First-principles data

Formula; System; Functional; Remark; log10 k_fwd (s⁻¹) at 200 °C; log10 k_fwd (s⁻¹) at 300 °C; log10 k_fwd (s⁻¹) at 400 °C
breakup of surface-bound IrCl(CO)3 into adsorbed IrCl(CO)2 and CO fragments on the (111) face of iridium already carrying 3.9 C2H5 per square nanometer; simulation cell of 1.03 nm² in the surface plane; harmonic transition-state theory on rev-vdW-DF2; "this method missed its lab check on clean surfaces' barriers; the layer rearranges into a higher form than its reference, and a lower one may exist; an adsorbed state may be short-lived; it may split as it lands; may be too fast, as any rise to the separated fragments isn't counted"; 9.3; 9.8; 10.2
the reaction Ru(hfac)2(CO)2* → Ru(hfac)2(CO)* + CO* on Ru(0001) precovered with 5.0 H per nm²; 1.59 nm² cell, hfac: hexafluoroacetylacetonate; harmonic transition-state theory on optB88-vdW//rev-vdW-DF2; "the same calculation in rev-vdW-DF2 missed its lab check on clean surfaces' barriers; the search may have missed a lower arrangement of the layer; may be too fast, as any rise to the separated fragments isn't counted"; 10.3; 10.8; 11.3